First-principles data

At the PBEsol+SOC level, UWN<sub>4</sub> in P4/mmm shows an electronic density of states near the Fermi level (within about 0.4 eV) of 0.480 states/eV per atom.
At the DFT-HSE06 level, Hf<sub>2</sub>ZrVMn<sub>2</sub>Si<sub>4</sub> in Cm shows an electronic density of states near the Fermi level (within about 0.4 eV) of 0.361 states/eV per atom and a ΔE<sub>mix</sub> vs. C2/m HfZrMnSi<sub>2</sub> and C2/m HfVMnSi<sub>2</sub> of 90.33 meV atom⁻¹.
At the MN15-L level, bismuth incorporated on the indium sublattice (BiIn) in blue gold (AuIn<sub>2</sub>) (1 out of 16) shows an electronic density of states near the Fermi level (within about 0.4 eV) of 0.334 states/eV per atom.
According to DFT-r2SCAN, germanium incorporated on the gold sublattice (GeAu) in L10 AuCu (12.5% Ge doping) has an electronic density of states near the Fermi level (within about 0.4 eV) of 0.300 states/eV per atom.
At the DFT-HSE06 level, molybdenum incorporated on the zirconium sublattice (MoZr) in Zr<sub>2</sub>Zn<sub>3</sub>In<sub>3</sub> in Pmmm (1 out of 8) shows an electronic density of states near the Fermi level (within about 0.4 eV) of 0.239 states/eV per atom.
At the DFT-HSE06 level, a neutral Ga vacancy in Zr4AuGa in P4/mcc (24-atom cell) shows an electronic density of states near the Fermi level (within about 0.4 eV) of 0.913 states/eV per atom.
At the MS0 level, lutetium incorporated on the molybdenum sublattice (LuMo) in alpha-MoB<sub>2</sub> (25% Lu doping) shows an electronic density of states near the Fermi level (within about 0.4 eV) of 0.371 states/eV per atom.
At the DFT-PBEsol level, a neutral vacancy on the calcium sublattice (VCa) (11-fold site) in Ca<sub>4</sub>Ag<sub>3</sub>Bi<sub>8</sub> in P-4m2 (30-atom supercell) shows an electronic density of states near the Fermi level (within about 0.4 eV) of 0.514 states/eV per atom.
According to DFT-r2SCAN, hafnium incorporated on the titanium sublattice (HfTi) (6-fold site) in Ti<sub>3</sub>Nb<sub>3</sub>Si<sub>4</sub> in Amm2 (1 out of 9) has an electronic density of states near the Fermi level (within about 0.4 eV) of 0.368 states/eV per atom.
At the r2SCAN+rVV10 level, Co8Si in I4/mmm shows an electronic density of states near the Fermi level (within about 0.4 eV) of 0.755 states/eV per atom, a spin polarization P close to the Fermi level of -62.01 % and a maximum atom-resolved spin moment of 1.853 μB.
At the HSE12s level, TaGe in P2<sub>1</sub>3 shows an electronic density of states near the Fermi level (within about 0.4 eV) of 0.271 states/eV per atom.
At the DFT-r2SCAN level, a neutral vacancy on the oxygen sublattice (VO) in SrNbO<sub>3</sub> in R-3c (40-atom supercell) shows an electronic density of states near the Fermi level (within about 0.4 eV) of 0.308 states/eV per atom.
At the r2SCAN+D3(BJ)-ATM level, a neutral vacancy on the yttrium sublattice (VY) in CaY<sub>2</sub>Ag<sub>6</sub> in P6/mmm (27-atom supercell) shows an electronic density of states near the Fermi level (within about 0.4 eV) of 0.513 states/eV per atom.
According to MS-PBEl, K2LaO6Ru in Fm-3m has an electronic density of states near the Fermi level (within about 0.4 eV) of 0.491 states/eV per atom.
According to DFT-PBEsol, a neutral vacancy on the magnesium sublattice (VMg) (next to 4 Ga and 8 Mg) in Mg<sub>2</sub>Ga in R32 (24-atom supercell) has an electronic density of states near the Fermi level (within about 0.4 eV) of 0.383 states/eV per atom.
At the r2SCAN+SOC level, a neutral vacancy on the nitrogen sublattice (VN) (site 3 of 4) in HfTi<sub>5</sub>N<sub>6</sub> in P4/mmm (48-atom supercell) shows an electronic density of states near the Fermi level (within about 0.4 eV) of 0.420 states/eV per atom.
At the DFT-PBEsol level, silver incorporated on the copper sublattice (AgCu) in LaNi<sub>4</sub>Cu in F-43m (1 out of 4) shows an electronic density of states near the Fermi level (within about 0.4 eV) of 1.020 states/eV per atom.
At the r2SCAN+rVV10 level, Pt<sub>5</sub>Cu<sub>7</sub> in Cmmm shows an electronic density of states near the Fermi level (within about 0.4 eV) of 0.599 states/eV per atom.
According to r2SCAN+SOC, gallium incorporated on the zinc sublattice (GaZn) in Ca<sub>2</sub>MgZnBi<sub>4</sub> in C2 (1 out of 4) has an electronic density of states near the Fermi level (within about 0.4 eV) of 0.245 states/eV per atom.
According to DFT (LDA), a neutral indium-on-yttrium antisite defect (InY) (next to 2 In, 3 Te and 10 Y) in Y<sub>10</sub>In<sub>3</sub>Te<sub>3</sub> in P-62m (32-atom supercell) has an electronic density of states near the Fermi level (within about 0.4 eV) of 0.792 states/eV per atom.
According to DFT-r2SCAN, a neutral vacancy on the tellurium sublattice (VTe) (4-fold site) in Pd<sub>3</sub>Te<sub>4</sub> in C2/m (28-atom supercell) has an electronic density of states near the Fermi level (within about 0.4 eV) of 0.495 states/eV per atom.
According to DFT-PBEsol, a neutral B interstitial in Y8GaSb3Te4 in R-3m (32-atom cell) has an electronic density of states near the Fermi level (within about 0.4 eV) of 0.344 states/eV per atom.
At the DFT-r2SCAN level, phosphorus incorporated on the sulfur sublattice (PS) (site 3 of 7) in TaMo<sub>3</sub>S<sub>7</sub>Se in P3m1 (1 out of 28) shows an electronic density of states near the Fermi level (within about 0.4 eV) of 0.176 states/eV per atom.
At the DFT-HSE06 level, TiIrSi in Pnma (remark: doubtful: the average over energy may be far from the value at the Fermi level itself, and can even change the other way) shows an electronic density of states near the Fermi level (within about 0.4 eV) of 0.488 states/eV per atom.
According to DFT-r2SCAN, a neutral As interstitial in Ca8As5P in I-4 (28-atom cell) has an electronic density of states near the Fermi level (within about 0.4 eV) of 0.232 states/eV per atom.
According to DFT-r2SCAN, rhenium incorporated on the molybdenum sublattice (ReMo) in Nb<sub>3</sub>Mo<sub>3</sub>AgAl in R3 (8.33% Re doping) has an electronic density of states near the Fermi level (within about 0.4 eV) of 0.960 states/eV per atom.
At the DFT-HSE06 level, manganese incorporated on the molybdenum sublattice (MnMo) (next to 8 Mo) in NbMo<sub>3</sub> in Fm-3m (8.33% Mn doping) (remark: doubtful) shows an electronic density of states near the Fermi level (within about 0.4 eV) of 0.374 states/eV per atom.
At the DFT-PBEsol level, phosphorus incorporated on the oxygen sublattice (PO) (next to 4 Sn) in a sheet of Sn<sub>3</sub>CuO<sub>4</sub> (1 out of 16) shows an electronic density of states near the Fermi level (within about 0.4 eV) of 0.355 states/eV per atom.
At the DFT-HSE06 level, manganese incorporated on the ruthenium sublattice (MnRu) in RuRhPt<sub>2</sub>Al<sub>4</sub> in P4mm (1 out of 4) shows an electronic density of states near the Fermi level (within about 0.4 eV) of 0.234 states/eV per atom, a spin polarization P close to the Fermi level of 0.44 %, a total spin moment m<sub>s</sub> of the cell of 3.252 μB and a maximum atom-resolved spin moment of 3.910 μB.
According to WC, a neutral vacancy on the scandium sublattice (VSc) (site 1 of 3) in Sc<sub>7</sub>P<sub>3</sub> in P6<sub>3</sub>mc (40-atom supercell) has an electronic density of states near the Fermi level (within about 0.4 eV) of 1.046 states/eV per atom.
At the DFT-r2SCAN level, As substituting for Ge (next to 2 Ge and 2 Si) in Sn3Ge4Si5 in Pm (1 in 8) shows an electronic density of states near the Fermi level (within about 0.4 eV) of 0.131 states/eV per atom.
According to DFT-r2SCAN, Al<sub>9</sub>Ni<sub>4</sub>Pt<sub>2</sub> in R3 has an electronic density of states near the Fermi level (within about 0.4 eV) of 0.235 states/eV per atom and a ΔE<sub>mix</sub> vs. P-3m1 Al<sub>3</sub>Ni<sub>2</sub> and P-3m1 Al<sub>3</sub>Pt<sub>2</sub> of 14.29 meV atom⁻¹.